SnHfN2 (#160) / r2SCAN / calculated least direct gap 1.97 eV
Sn2SrCl6 (#62) / r2SCAN+rVV10 / formation energy -1.78 eV per atom
Ba2CaNbO6H (#8) / HSE06 / calculated band gap 5.06 eV
Cs2Ta3ReO12 (R3m) / HSE06 / formation energy -2.52 eV per atom